First-principles data

ordered Hf0.5Zr0.5S3 (#6); r2SCAN+rVV10 and r2SCAN; 11 component of the elastic stiffness tensor in Voigt notation: 115 GPa; 12 component of the elastic stiffness tensor in Voigt notation: 24.4 GPa; 13 component of the elastic stiffness tensor in Voigt notation: 11.9 GPa; 22 component of the elastic stiffness tensor in Voigt notation: 163 GPa; 23 component of the elastic stiffness tensor in Voigt notation: 18.9 GPa; 33 component of the elastic stiffness tensor in Voigt notation: 53.2 GPa
AlNb3As6O24 (#146); r2SCAN; 15 component of the elastic stiffness tensor in Voigt notation: 1.6 GPa